DFT results

Formula & Symmetry & Case & Functional & Result & measured \\
\hline
Ag$_5$Fe$_3$Al$_2$O$_{10}$ & Pm & - & DFT-r2SCAN & density 5.78 g/cm³; energy above competing phases 86 meV/atom; cohesive energy 4.65 eV/atom & - \\
Hf$_2$Os$_3$Si & P6$_3$/mmc & - & DFT-r2SCAN & density 16.55 g/cm³; energy above competing phases 165 meV/atom; cohesive energy 7.50 eV/atom; states at Fermi level 0.91 per eV per atom & - \\
Pb$_2$Au$_3$I$_{13}$ & R$\bar{3}$ & - & DFT-PBE & density 2.42 g/cm³; energy above competing phases 4 meV/atom; cohesive energy 2.05 eV/atom & - \\
Cs$_2$TlBi & Fm$\bar{3}$m & - & r2SCAN+rVV10 & density 6.29 g/cm³; energy above competing phases 228 meV/atom; cohesive energy 1.84 eV/atom & - \\
TlHgF$_3$ & Pnma & without spin polarization & r2SCAN+rVV10 & density 8.76 g/cm³; cohesive energy 2.90 eV/atom & - \\
Li$_4$Zn$_2$Fe$_3$S$_7$ & C2 & - & DFT-r2SCAN & density 3.15 g/cm³; cohesive energy 3.66 eV/atom & - \\
K$_7$Gd$_4$Cu$_4$Mo$_8$O$_{40}$ & P1 & - & DFT-r2SCAN & density 4.32 g/cm³; states at Fermi level 0.12 per eV per atom & - \\
V$_7$O$_{15}$ & C2/m & - & r2SCAN+U & density 3.83 g/cm³; energy above competing phases 64 meV/atom; states at Fermi level 0.13 per eV per atom & - \\
CeOsZn$_{11}$ & C2/m & - & DFT-PBE & density 8.32 g/cm³; energy above competing phases 54 meV/atom; cohesive energy 2.05 eV/atom; states at Fermi level 0.79 per eV per atom & - \\
NiSiSe & Pca2$_1$ & - & DFT-PBE & density 5.88 g/cm³; energy above competing phases 187 meV/atom; cohesive energy 4.29 eV/atom; states at Fermi level 0.02 per eV per atom & - \\
orthorhombic barium vanadium trisulfide & Cmc2$_1$ & - & r2SCAN+rVV10 & density 4.22 g/cm³; energy above competing phases 3 meV/atom; cohesive energy 4.96 eV/atom & BaVS3 (hexagonal, P63/mmc): density 4.28 g/cm³ (X-ray diffraction) \\
ThOs2B3 & Cmmm & - & DFT-r2SCAN & density 14.64 g/cm³; energy above competing phases 447 meV/atom; cohesive energy 6.92 eV/atom; states at Fermi level 0.28 per eV per atom & - \\
CsAu3TiS4 & P-43m & - & r2SCAN+rVV10 & density 6.31 g/cm³; energy above competing phases 222 meV/atom; cohesive energy 3.90 eV/atom & - \\
Tl3MnF5 & P63/mcm & - & r2SCAN+U & density 7.89 g/cm³; energy above competing phases 112 meV/atom & - \\
Sr$_3$Ir$_2$O$_9$ & R$\bar{3}$m & - & DFT-r2SCAN & density 7.43 g/cm³; energy above competing phases 1 meV/atom; cohesive energy 5.11 eV/atom & - \\
Na$_4$Ni$_5$O$_{10}$ & C2/m & - & r2SCAN+U & density 4.71 g/cm³; energy above competing phases 22 meV/atom & - \\
MoTeI & F$\bar{4}$3m & - & rev-vdW-DF2 & density 7.23 g/cm³; energy above competing phases 85 meV/atom & - \\
CuCr2O4 & I41/amd & - & DFT-r2SCAN & density 5.47 g/cm³; energy above competing phases 6 meV/atom; cohesive energy 5.13 eV/atom & density 5.4 g/cm³ (tetragonal spinel) \\
ZrTi$_2$Sn & P4$_2$/mmc & - & DFT-r2SCAN & density 6.43 g/cm³; cohesive energy 4.91 eV/atom; states at Fermi level 0.70 per eV per atom & - \\
Heusler Pd$_2$ZrSn & - & - & DFT-PBE & density 9.61 g/cm³; cohesive energy 4.92 eV/atom; states at Fermi level 0.44 per eV per atom & - \\
CsCu$_3$CdF$_{12}$ & R$\bar{3}$m & - & DFT-r2SCAN & density 3.97 g/cm³; energy above competing phases -5 meV/atom; cohesive energy 3.42 eV/atom & - \\
CsCoF$_4$ & P4/mbm & - & r2SCAN+U & density 4.58 g/cm³ & - \\
UCoSi & Pnma & - & DFT-r2SCAN & density 10.88 g/cm³; energy above competing phases 52 meV/atom; cohesive energy 5.42 eV/atom; states at Fermi level 0.90 per eV per atom & - \\
AgScSe$_2$ & P$\bar{3}$m1 & - & r2SCAN+rVV10 & density 6.02 g/cm³; cohesive energy 4.48 eV/atom & AgScSe2 (orthorhombic, AgErSe2 type, P212121): density 5.33 g/cm³ (X-ray density) \\
CoOsAs$_4$ & P2/m & - & DFT-r2SCAN & density 9.36 g/cm³; energy above competing phases 21 meV/atom; cohesive energy 4.31 eV/atom; states at Fermi level 0.168 per eV per atom & - \\
NiTi$_2$S$_4$ & C2/m & - & DFT-r2SCAN & density 4.12 g/cm³; energy above competing phases 8 meV/atom; cohesive energy 5.03 eV/atom; states at Fermi level 0.32 per eV per atom & - \\
MnNiAs & P$\bar{6}$2m & - & r2SCAN+rVV10 & density 7.74 g/cm³; cohesive energy 4.22 eV/atom; states at Fermi level 0.385 per eV per atom & - \\
CaPdCl$_6$ & R3 & - & r2SCAN+rVV10 & density 2.96 g/cm³; energy above competing phases -10 meV/atom; cohesive energy 3.24 eV/atom & - \\
SrCr$_2$O$_4$ & Fd$\bar{3}$m & - & DFT-PBE & density 4.77 g/cm³; cohesive energy 5.34 eV/atom & - \\
ordered Sr$_{0.5}$Ca$_{0.5}$CuO$_2$ & P4/mmm & - & r2SCAN+rVV10 & density 5.41 g/cm³; energy above competing phases 5 meV/atom; cohesive energy 5.00 eV/atom & - \\
LiMg2In & Cmcm & - & DFT-r2SCAN & density 3.40 g/cm³; cohesive energy 2.05 eV/atom; states at Fermi level 0.248 per eV per atom & - \\
CsAg$_3$Se$_2$ & P$\bar{3}$m1 & - & DFT-PBE & density 4.71 g/cm³; energy above competing phases -56 meV/atom; cohesive energy 2.74 eV/atom & - \\